SrGaAlS4 [P4/nbm], Ga on Al's site, in the growth that favours it most; r2SCAN with HSE06 band edges; formation energy with the Fermi level at midgap: 0.03 eV
ZrHfO$_4$ [P2$_1$], substitutional antimony impurity at the zirconium site (Sb$_{Zr}$), in the growth limit that most favours this defect; r2SCAN with HSE06 band edges; formation energy with the Fermi level at midgap: 0.69 eV
Y2Mo3O12 [P-421m], Mg on Y's site, in the growth that favours it most; r2SCAN with HSE06 band edges; formation energy with the Fermi level at midgap: 1.53 eV
HfBa$_3$F$_{10}$ [Cmcm], substitutional oxygen impurity at the fluorine site (O$_{F}$), at (0.16, 0.6, 0.25), Wyckoff 8g, synthesis conditions most conducive to this defect; r2SCAN with HSE06 band edges; formation energy with the Fermi level at midgap: 1.44 eV